Computed values

hybrid DFT (HSE06) predicts that the Li_i–Ca_Hf pair in monoclinic HfO2 (#14) (lowest formation energy configuration for each q) (remark: it may have changed its form; not checked against measurements) has a ΔE_form (+2% biaxial strain, (001) plane, q = -1, E_F at VBM) of -366 meV.